Calculated properties

Compound & Space group & System & Method & Result \\
\hline
FrLiPo & P4/nmm & (100) surface, 12.9 Å film & HSE06 & average nearest-neighbor distance ⟨d_NN⟩ 3.165 angstrom; separation of the film's two opposite outermost atomic planes 10.88 angstrom; min. internuclear distance 2.834 angstrom \\
MnPtAl (112̄0) surface & P6₃/mmc & thickness t = 8.6 Å & PBEsol & average nearest-neighbor distance ⟨d_NN⟩ 2.530 angstrom; separation of the film's two opposite outermost atomic planes 6.640 angstrom; min. internuclear distance 2.436 angstrom \\
RuZnO₄ (001) surface & P2/c & thickness t = 5.0 Å & r2SCAN & average nearest-neighbor distance ⟨d_NN⟩ 1.792 angstrom; separation of the film's two opposite outermost atomic planes 4.239 angstrom; min. internuclear distance 1.748 angstrom \\
YPt2In & P21/m & (010) surface, 8.7 Å film & r2SCAN & average nearest-neighbor distance ⟨d_NN⟩ 2.771 angstrom; separation of the film's two opposite outermost atomic planes 6.648 angstrom; min. internuclear distance 2.723 angstrom \\
YbPb (110) surface & P4/mmm & thickness t = 5.0 Å & r2SCAN & average nearest-neighbor distance ⟨d_NN⟩ 3.263 angstrom; separation of the film's two opposite outermost atomic planes 2.558 angstrom; min. internuclear distance 3.263 angstrom \\
CoS₂Cl₂ (001) surface & C2/m & thickness t = 7.0 Å & r2SCAN & average nearest-neighbor distance ⟨d_NN⟩ 2.104 angstrom; separation of the film's two opposite outermost atomic planes 6.040 angstrom; min. internuclear distance 1.914 angstrom \\
β-Ag₂CdI₄ (101) surface & I4̄2m & thickness t = 22.7 Å & HSE06 & average nearest-neighbor distance ⟨d_NN⟩ 2.808 angstrom; separation of the film's two opposite outermost atomic planes 22.18 angstrom; min. internuclear distance 2.747 angstrom \\
Sr₂MgBi₂ (110) surface & Cmc2₁ & thickness t = 9.4 Å & HSE06 & average nearest-neighbor distance ⟨d_NN⟩ 3.037 angstrom; separation of the film's two opposite outermost atomic planes 8.742 angstrom; min. internuclear distance 2.832 angstrom \\
Pd₂TeSe₆ (0001) surface & P3̄1m & thickness t = 19.4 Å & PBEsol & average nearest-neighbor distance ⟨d_NN⟩ 2.573 angstrom; separation of the film's two opposite outermost atomic planes 17.16 angstrom; min. internuclear distance 2.529 angstrom \\
wurtz-stannite Li₂CdGeS₄ (010) surface & - & thickness t = 13.6 Å & HSE06 & average nearest-neighbor distance ⟨d_NN⟩ 2.297 angstrom; separation of the film's two opposite outermost atomic planes 11.59 angstrom; min. internuclear distance 2.212 angstrom \\
IrAuSn₄ & - & slab model of the (101) surface, around 11 Å thick, {111} surface in the parent cubic setting, substitutional Pb on the outermost Sn sites & PBEsol & average nearest-neighbor distance ⟨d_NN⟩ 2.746 angstrom; separation of the outermost nuclei along the surface normal 9.785 angstrom; nearest-neighbour separation between a substitutional atom and the host film 2.844 angstrom \\
RbK₂I₃ (100) surface & Immm & thickness t = 10.0 Å & HSE06 & average nearest-neighbor distance ⟨d_NN⟩ 3.485 angstrom; separation of the film's two opposite outermost atomic planes 7.763 angstrom; min. internuclear distance 3.423 angstrom \\